First-principles data

| crystal | case | method | remark | result |
|---|---|---|---|---|
| Si diffusion along the fcc Cu Σ3[1-10](111) STGB | - | DFT (PBEsol) | the same calculation in r2SCAN missed its lab check | energy of Si in the substitutional position above its ground-state configuration there 0.00 eV; energy of the Si–vacancy complex on Cu sites above the most stable Si configuration there 1.14 eV |
| Si diffusion along the coincidence interface of Ru(0001) with Si-terminated 3C-SiC(111) | periodic interface cell with 4:3 surface cells, 30° between the lattices, SiC strain 1.4% × 1.4% | DFT (r2SCAN) | this method missed its lab check; an idealized interface | energy of Si in the substitutional position above its ground-state configuration there 0.00 eV; energy of the Si–vacancy complex on Ru sites above the most stable Si configuration there 1.80 eV; relative stability of the Si interstitial/interstitialcy (energy above the lowest-energy Si state there) 2.37 eV |